Computed values

Compound, System, Functional, Remark, Result
thermal atomic layer deposition of Rh on Rh(111) using [RhCl(PF3)2]2 and H2, "doses: 10 Pa for 2 s then 100 Pa for 10 s, with 5 s purges", a mean-field microkinetic model on r2SCAN+rVV10//rev-vdW-DF2 (worse than guessing on published processes), this model missed its lab check; the slab's lower magnetic state isn't used, "onset temperature of the ALD window in a scan from 50 to 400 °C 150 °C; upper bound of the ALD temperature window, 50–400 °C scan 400 °C"
"thermal Ru ALD on Ru(0001) using sequential pulses of CpRu(CO)2Et, O2 and CH3OH", "doses: 10 Pa for 2 s then 100 Pa for 10 s then 100 Pa for 10 s, with 5 s purges", a mean-field microkinetic model on optB88-vdW//rev-vdW-DF2 (worse than guessing on published processes), "this model missed its lab check; the model has no sink for the precursor's carbon, so any that stays limits growth", onset temperature of the ALD window in a scan from 50 to 400 °C 250 °C